## ClHYb (space group P4/nmm)
GGA-PBEsol results
shear modulus (Hill average): 34.87 GPa
Young's modulus (Hill average): 85.79 GPa
elastic constant C11: 108.1 GPa
elastic constant C12: 31.59 GPa
elastic constant C13: 38.17 GPa
elastic constant C33: 60.47 GPa

## Mo$_{2}$PdV$_{3}$ (space group P4/mmm)
PET-OMat-S (machine-learned potential) results
shear modulus (Hill average): 58.68 GPa
Young's modulus (Hill average): 160.2 GPa
elastic constant C11: 311.1 GPa
elastic constant C12: 157.6 GPa
elastic constant C13: 135.5 GPa
elastic constant C33: 297.1 GPa

## IrV$_{3}$Zr$_{2}$ (space group P6$_{3}$/mmc)
PET-OMAD-S (machine-learned potential) results
shear modulus (Hill average): 33.41 GPa
Young's modulus (Hill average): 93.59 GPa
elastic constant C11: 188.9 GPa
elastic constant C12: 142.9 GPa
elastic constant C13: 129.5 GPa
elastic constant C33: 234.7 GPa

## Ba4SnGeBi4 (space group Cm)
PET-OMat-S+D3(BJ) (machine-learned potential) results
shear modulus (Hill average): 12.23 GPa
Young's modulus (Hill average): 32.37 GPa
highest zone-centre vibration of the computed cell: 158.6 cm⁻¹
energy of mixing from Ba2GeBi2 and Ba2SnBi2 in the C2/m structure: 1.807 meV/atom
Poisson's ratio (Hill average): 0.323
longitudinal speed of sound in a polycrystal: 2.592 km/s

## Y2IrAuC (space group P4/mmm)
MACE-MPA-0 (machine-learned potential) results
shear modulus (Hill average): 47.50 GPa
Young's modulus (Hill average): 124.9 GPa
elastic constant C11: 168.9 GPa
elastic constant C12: 42.58 GPa
elastic constant C13: 75.47 GPa
elastic constant C33: 375.3 GPa

## Te$_{3}$TiZr (space group P2$_{1}$/m)
PET-OMat-S (machine-learned potential) results
shear modulus (Hill average): 29.22 GPa
Young's modulus (Hill average): 71.95 GPa
Poisson's ratio (Hill average): 0.231
longitudinal speed of sound in a polycrystal: 3.585 km/s
transverse speed of sound in a polycrystal: 2.120 km/s
elastic Debye temperature: 234.1 K

## Ge$_{5}$Si (space group P2$_{1}$)
PET-OMAD-S (machine-learned potential) results
shear modulus (Hill average): 35.71 GPa
Young's modulus (Hill average): 88.88 GPa
Poisson's ratio (Hill average): 0.244
Vickers hardness (empirical estimate): 5.393 GPa
longitudinal speed of sound in a polycrystal: 4.382 km/s
transverse speed of sound in a polycrystal: 2.549 km/s

## Al$_{3}$Zn$_{2}$ (space group P-3m1)
PET-OMAD-S (machine-learned potential) results
shear modulus (Hill average): 7.93 GPa
Young's modulus (Hill average): 23.03 GPa
elastic constant C11: 102.1 GPa
elastic constant C12: 62.50 GPa
elastic constant C13: 68.39 GPa
elastic constant C33: 109.8 GPa

## BeMgP$_{4}$Pb$_{2}$ (space group I-4)
GGA-PBEsol results
shear modulus (Hill average): 29.96 GPa
Young's modulus (Hill average): 77.25 GPa
elastic constant C11: 82.84 GPa
elastic constant C12: 49.15 GPa
elastic constant C13: 47.46 GPa
elastic constant C33: 96.34 GPa

## C$_{7}$GeSiSn (space group Cm)
PET-MAD-S 1.6 (machine-learned potential) results
shear modulus (Hill average): 171.4 GPa
Young's modulus (Hill average): 414.3 GPa
highest zone-centre vibration of the computed cell: 1081 cm⁻¹
energy of mixing from SnGeSi8 and SnGeC8 in the Cm structure: -116.8 meV/atom
Poisson's ratio (Hill average): 0.209
longitudinal speed of sound in a polycrystal: 9.403 km/s

## Al$_{3}$Ca$_{2}$Ir$_{2}$ (space group C2/m)
PET-MAD-S 1.6 (machine-learned potential) results
shear modulus (Hill average): 48.10 GPa
Young's modulus (Hill average): 120.3 GPa
Poisson's ratio (Hill average): 0.251
longitudinal speed of sound in a polycrystal: 4.717 km/s
transverse speed of sound in a polycrystal: 2.720 km/s
elastic Debye temperature: 331.8 K

## Al$_{6}$Eu$_{2}$Ge$_{6}$La (space group P-31m)
PET-OMat-S (machine-learned potential) results
shear modulus (Hill average): 30.60 GPa
Young's modulus (Hill average): 78.43 GPa
highest zone-centre vibration of the computed cell: 282.3 cm⁻¹
energy of mixing from EuAl2Ge2 and LaAl2Ge2 in the P-3m1 structure: 2.231 meV/atom
Poisson's ratio (Hill average): 0.281
longitudinal speed of sound in a polycrystal: 4.436 km/s

## Ti3Rh6SnGe2 (space group Immm)
PET-OMAD-S (machine-learned potential) results
shear modulus (Hill average): 77.46 GPa
Young's modulus (Hill average): 205.4 GPa
highest zone-centre vibration of the computed cell: 263.0 cm⁻¹
energy of mixing from TiRh2Sn and TiRh2Ge in the I4/mmm structure: 2.142 meV/atom
Poisson's ratio (Hill average): 0.326
longitudinal speed of sound in a polycrystal: 5.503 km/s

## AlFeMgO$_{4}$ (space group Imma)
r²SCAN results
remark: not the ground state
shear modulus (Hill average): 95.22 GPa
Young's modulus (Hill average): 245.8 GPa
largest spin moment on one atom: 3.885 μB
Poisson's ratio (Hill average): 0.290
longitudinal speed of sound in a polycrystal: 8.854 km/s
transverse speed of sound in a polycrystal: 4.812 km/s

## delafossite copper indium oxide
GGA-PBEsol results
shear modulus (Hill average): 37.05 GPa
Young's modulus (Hill average): 101.8 GPa
elastic constant C11: 178.1 GPa
elastic constant C12: 77.72 GPa
elastic constant C13: 109.2 GPa
elastic constant C33: 338.1 GPa

## Ag$_{6}$CuPd$_{5}$Sn$_{4}$ (space group Fmm2)
SevenNet-0 (machine-learned potential) results
shear modulus (Hill average): 15.66 GPa
Young's modulus (Hill average): 44.67 GPa
highest zone-centre vibration of the computed cell: 164.9 cm⁻¹
energy of mixing from Cu3Ag3Sn2 and Ag3Pd3Sn2 in the Pmm2 structure: -10.99 meV/atom
Poisson's ratio (Hill average): 0.426
longitudinal speed of sound in a polycrystal: 3.460 km/s

## Ti6CoNi5 (space group C2/m)
MACE-MPA-0 (machine-learned potential) results
shear modulus (Hill average): 36.47 GPa
Young's modulus (Hill average): 101.0 GPa
highest zone-centre vibration of the computed cell: 280.1 cm⁻¹
Poisson's ratio (Hill average): 0.385
longitudinal speed of sound in a polycrystal: 5.532 km/s
transverse speed of sound in a polycrystal: 2.389 km/s

## Au$_{3}$CaMg$_{2}$ (space group P4/mmm)
PET-OMat-S (machine-learned potential) results
shear modulus (Hill average): 24.64 GPa
Young's modulus (Hill average): 65.62 GPa
elastic constant C11: 79.93 GPa
elastic constant C12: 51.88 GPa
elastic constant C13: 57.36 GPa
elastic constant C33: 97.15 GPa

## CdIn4As4Se (space group R3m)
PET-OMAD-S (machine-learned potential) results
shear modulus (Hill average): 23.56 GPa
Young's modulus (Hill average): 61.59 GPa
elastic constant C11: 90.57 GPa
elastic constant C12: 36.91 GPa
elastic constant C13: 31.80 GPa
elastic constant C33: 96.64 GPa

## Al$_{6}$NbRh$_{3}$W$_{2}$ (space group Cmmm)
PET-OMat-S (machine-learned potential) results
shear modulus (Hill average): 64.87 GPa
Young's modulus (Hill average): 172.8 GPa
highest zone-centre vibration of the computed cell: 342.6 cm⁻¹
energy of mixing from NbRhAl2 and WRhAl2 in the P4/mmm structure: 1.864 meV/atom
Poisson's ratio (Hill average): 0.332
longitudinal speed of sound in a polycrystal: 5.438 km/s

## Al$_{2}$PSb (space group P-4m2)
HSE results
shear modulus (Hill average): 40.50 GPa
Young's modulus (Hill average): 102.0 GPa
energy of mixing from AlP and AlSb in the F-43m structure: 78.37 meV/atom
Poisson's ratio (Hill average): 0.260
longitudinal speed of sound in a polycrystal: 5.978 km/s
transverse speed of sound in a polycrystal: 3.406 km/s

## CoNiB2 (space group C2/m)
PET-OMat-S (machine-learned potential) results
shear modulus (Hill average): 122.9 GPa
Young's modulus (Hill average): 320.7 GPa
Poisson's ratio (Hill average): 0.305
longitudinal speed of sound in a polycrystal: 7.740 km/s
transverse speed of sound in a polycrystal: 4.101 km/s
elastic Debye temperature: 684.8 K

## NbMo2Pt (space group Ama2)
MACE-MPA-0 (machine-learned potential) results
shear modulus (Hill average): 87.55 GPa
Young's modulus (Hill average): 232.9 GPa
Poisson's ratio (Hill average): 0.330
longitudinal speed of sound in a polycrystal: 5.318 km/s
transverse speed of sound in a polycrystal: 2.679 km/s
elastic Debye temperature: 352.5 K

## Hf$_{2}$InMo (space group P4/mmm)
PET-OMAD-S (machine-learned potential) results
shear modulus (Hill average): 48.89 GPa
Young's modulus (Hill average): 129.0 GPa
elastic constant C11: 182.7 GPa
elastic constant C12: 99.66 GPa
elastic constant C13: 97.87 GPa
elastic constant C33: 131.3 GPa